First-principles data

crystal; system; method; remark; ETS relative to the separated reactants [eV]; activation barrier from the adsorbed state [eV]
a-SiO₂ with a surface OH coverage of 4.1 per nm²; "reaction O-H* + Mo(NtBu)2(NMe2)2 → O-Mo(NtBu)2(NMe2)* + HNMe2 (Mo(NtBu)2(NMe2)2 = bis(tert-butylimido)bis(dimethylamido)molybdenum) at a full inhibitor layer of butylphosphonic acid (bound by BuPO3H2 + OH* → PC4H10O3* + H2O; 3.4 per nm²), 1.45 nm² supercell"; rev-vdW-DF2//r2SCAN+rVV10; "not checked against measurements; from a constrained structure, not a true saddle; one patch of a glass that a learned potential made; the slab has a lower form"; 4.37; 5.25